Simulation summary

HSE06 predicts that a Ge substitutional on Al in alpha-alumina (remark: the host's gap may be too narrow; this method missed its lab check) has a transition level above valence band (+1/-1) of 5.60 eV, a transition level below conduction band (+1/-1) of 2.51 eV, a transition level above valence band (-1/-3) of 7.75 eV and a transition level below conduction band (-1/-3) of 0.36 eV. HSE06 predicts that N-for-S substitution in suspended single-layer penta-PdS2 (remark: such values missed their lab check) has a transition level above valence band (0/-1) of 2.21 eV, a transition level below conduction band (0/-1) of -0.02 eV and a transition level relative to the vacuum level (0/-1) of -4.00 eV. HSE06 gives a Sc substitutional on Zr in tetragonal zirconia (remark: less sure for a partly filled d or f shell; the host's gap may be too narrow; not checked against measurements) a transition level above valence band (+1/-1) of 1.54 eV and a transition level below conduction band (+1/-1) of 4.19 eV. HSE06 gives an interstitial atom of N sitting inside the free-standing MoSi2N4 monolayer (remark: the same atoms are lower as another defect; such values missed their lab check) a transition level above valence band (+1/0) of 0.28 eV, a transition level below conduction band (+1/0) of 2.00 eV, a transition level relative to the vacuum level (+1/0) of -5.51 eV, a transition level above valence band (0/-1) of 1.08 eV, a transition level below conduction band (0/-1) of 1.20 eV and a transition level relative to the vacuum level (0/-1) of -4.71 eV. HSE06 predicts that a Cu substitutional on Ga in alpha-gallium oxide (space group R-3c) (remark: less sure for a partly filled d or f shell; the host's gap may be too narrow; this method missed its lab check) has a transition level above valence band (0/-1) of 2.16 eV and a transition level below conduction band (0/-1) of 2.48 eV. DD-r2SCAN predicts that an In vacancy in CuAu-type In0.5Ga0.5As (total magnetization (μB): 2 for q = -1, 1 for q = -2) has a transition level above valence band (-1/-2) of 0.51 eV and a transition level below conduction band (-1/-2) of 0.14 eV. dielectric-dependent range-separated hybrid r2SCAN predicts that Al_Mo point defect in suspended monolayer 2H-MoTe2 (remark: such values missed their lab check) has a transition level above valence band (+1/0) of 0.19 eV, a transition level below conduction band (+1/0) of 1.72 eV, a transition level relative to the vacuum level (+1/0) of -5.21 eV, a transition level above valence band (0/-1) of 1.09 eV, a transition level below conduction band (0/-1) of 0.81 eV and a transition level relative to the vacuum level (0/-1) of -4.30 eV. r2SCAN predicts that an As substitutional on Si paired with a F substitutional on O in quartz (silica) (space group P3221) (minimum-energy configuration at every charge state) (remark: not checked against measurements) has a transition level above valence band (0/-2) of 6.03 eV, a pressure coefficient of the transition level's height above the valence band (0/-2) of -49 meV/GPa and a pressure coefficient of the transition level's depth below the conduction band (0/-2) of 142 meV/GPa.